First-principles data

## Fe7CrMo12O48 (R3)
r2SCAN+U results
atomic volume: 17.0 Å3/atom

## hexagonal Al1 Er1 Ni1 (P-62m)
r2SCAN results
ΔEf: -0.64 eV/atom

## Cs2Cd2AsI3 (P-4m2), I vacancy
the study of a defect in DD-RSH-CAM (on r2SCAN+rVV10's structures) results
depth of the defect donor level below the conduction band edge (DD-RSH-CAM functional): 0.76 eV
DD-RSH-CAM acceptor transition level of the defect relative to the valence band maximum: 2.12 eV
energy distance from the anion vacancy's deepest charge transition level to the closer band edge with the DD-RSH-CAM hybrid functional: 0.76 eV

## rhombohedral I12 Mg7 Te1 (R-3)
r2SCAN+rVV10 results
G-modulus: 15 GPa
modulus of elasticity in tension: 38 GPa